At the r²SCAN+rVV10 level, a near-interface N-Ga3 dangling bond for Al₂SiO₅ on GaN(0001) (1.1 Å into the GaN from interface 2, the N face, (000-1), of GaN against Al2SiO5, total charge 0, reaction: N• + H2 → N-H + H) (remark: one path at one site in one model; a doubtful saddle; no saddle lies above both ends; the released atom ends up bonded, not free; not checked against measurements) shows an ETS − E(DB⁰) − E(H₂, gas) of 0.56 eV. According to r²SCAN+rVV10, a twofold-coordinated N with a dangling bond (bonded to two Si) near Si₃N₄/Al₀.₂₅Ga₀.₇₅N interfaces on polar Al₀.₂₅Ga₀.₇₅N faces (3.3 Å into the amorphous Si3N4 from interface 2, the N face, (000-1), of Al0.25Ga0.75N against Si3N4, total charge 0, reaction: N• + H2 → N-H + H) (remark: one path at one site in one model; the released atom ends up bonded, not free; more than one step, with one saddle converged; not checked against measurements) has an ETS − E(DB⁰) − E(H₂, gas) of 0.85 eV. At the hybrid DFT (HSE06) level, an N dangling bond (backed by three Ga) near the interface of SiO2 on the polar faces of GaN (0.9 Å into the GaN from interface 2, the N face, (000-1), of GaN against SiO2, total charge 0, reaction: N• + H2 → N-H + H) (remark: one path at one site in one model; a higher saddle may be missing; not checked against measurements) shows an ETS − E(DB⁰) − E(H₂, gas) of 1.12 eV. According to hybrid DFT (HSE06), a twofold-coordinated N with a dangling bond (bonded to two Si) near Si₃N₄/GaN interfaces on polar GaN faces (3.3 Å into the amorphous Si3N4 from interface 2, the N face, (000-1), of GaN against Si3N4, total charge 0, reaction: N• + H2 → N-H + H) (remark: one path at one site in one model; the released atom ends up bonded, not free; more than one step, with one saddle converged; not checked against measurements) has an ETS − E(DB⁰) − E(H₂, gas) of 0.76 eV. At the RPBE level, a C dangling bond back-bonded to three Si atoms near the interface of SiO₂ on the polar (0001) and (000-1) faces of 4H-SiC (0.8 Å into the 4H-SiC from interface 2, the C face, (000-1), of 4H-SiC against SiO2, total charge 0, reaction: C• + H2 → C-H + H) (remark: one path at one site in one model; the H2 is bound to the site; the released atom ends up bonded, not free; no saddle lies above both ends; the same calculation in HSE06 missed its lab check) shows an ETS − E(DB⁰) − E(H₂, gas) of 1.52 eV. At the LC-ωPBE level, a Si dangling bond (backed by three Si, a centre of the Pb family) near the interface of SiO₂ on Si₀.₇₅Ge₀.₂₅(110) with the in-plane lattice parameter of the Si₀.₇₅Ge₀.₂₅ fixed to that of Si (0.9 Å into the Si0.75Ge0.25 from interface 1, total charge 0, reaction: Si• + H2 → Si-H + H) (remark: one path at one site in one model; the released atom ends up bonded, not free; the same calculation in HSE06 missed its lab check) shows an ETS − E(DB⁰) − E(H₂, gas) of 1.50 eV and a reaction energy for infinitely separated reactants and products of 0.96 eV. According to HISS, near-interface trivalent germanium (two Ge back bonds, one O back bond), Al₂O₃ on Ge(001) (0.3 Å into the Ge from interface 2, the lower (001) face of Ge against Al2O3, total charge 0, reaction: Ge• + H2 → Ge-H + H) (remark: one path at one site in one model; the released atom ends up bonded, not free; an end point may not be fully relaxed; more than one step, with one saddle converged; not checked against measurements) has an ETS − E(DB⁰) − E(H₂, gas) of 1.29 eV.